| formula | space group | method | formation enthalpy [eV/atom] |
|---|---|---|---|
| Cs₂TlMnICl₅ | P4/mmm, no. 123 | r2SCAN+rVV10 | -1.67 |
| LaCo2As3 | Amm2 | r2SCAN+rVV10 | -0.64 |
| FeCo4SiB2 | I4/mcm | DFT (r2SCAN) | -0.23 |
| K₂TlBi₂F₁₀ | P4/mbm, no. 127 | DFT (r2SCAN) | -2.61 |
| SiP₂N₄S | P2₁, no. 4 | r2SCAN+rVV10 | -0.60 |
| LiAgGeO2 | P1 | DFT (r2SCAN) | -1.51 |
| HfMnSi | Pnma | DFT (r2SCAN) | -0.72 |
| Cu2ZnO3 | I-4m2 | r2SCAN+U | -1.08 |
| SrYPd2Bi3 | Cmcm | DFT (r2SCAN) | -0.66 |
| SiNBr | Pca2₁, no. 29 | rev-vdW-DF2 | -1.01 |
| Y₂Mg₄C₃Se | P6₃/mmc, no. 194 | DFT (r2SCAN) | -0.48 |
| perovskite HoVO₃ | - | r2SCAN+U | -3.33 |
| SrHfSnS₅ | P2₁, no. 4 | DFT (r2SCAN) | -1.45 |
| Mg3SiPN5 | P1 | r2SCAN+rVV10 | -1.25 |
| LaCu3Sb2 | P21/m | r2SCAN+rVV10 | -0.50 |
| ZnFeAuSe₃ | Pmn2₁, no. 31 | r2SCAN+rVV10 | -0.39 |
| GeWTe₃ | C2/m, no. 12 | r2SCAN+rVV10 | 0.07 |
| Mn2VS3 | Cm | r2SCAN+rVV10 | -1.08 |
| Ga₂ZrO₃ | P2₁/c, no. 14 | DFT (r2SCAN) | -2.41 |
| Fe₃TaSe₅ | P-1, no. 2 | r2SCAN+rVV10 | -0.53 |
| InGeTe3 | P-31m | r2SCAN+rVV10 | -0.27 |
| kesterite Ag₂ZnSiS₄ | - | r2SCANh | -0.65 |
| Sc₂GeSe₅ | C2/c, no. 15 | r2SCAN+rVV10 | -1.21 |
| Fe₃RhAl₄ | I4/mmm, no. 139 | DFT (r2SCAN) | -0.42 |